Computed values

- Ag2FeO6Sb in P21/c: r²SCAN+U elastic stiffness constant C44 70.2 GPa, elastic stiffness constant C55 71.7 GPa, elastic stiffness constant C66 81.0 GPa, elastic stiffness constant C15 -16.1 GPa, elastic stiffness constant C25 -2.9 GPa, elastic stiffness constant C35 1.7 GPa
- platinum monoboride in I4/mmm: r2SCAN total DOS at the Fermi energy calculated with SOC 0.09 per eV per atom, cohesion energy calculated with SO coupling 5.87 eV/atom
- TiIrPdGa in I-4m2: r2SCAN formation energy -0.79 eV/atom
- BaIn2Sn2 in I4/mmm: r2SCAN (remark: elastically unstable) elastic stiffness constant C11 28.4 GPa, elastic stiffness constant C12 47.9 GPa, elastic stiffness constant C13 34.0 GPa, elastic stiffness constant C33 51.5 GPa, elastic stiffness constant C44 -5.5 GPa, elastic stiffness constant C66 9.8 GPa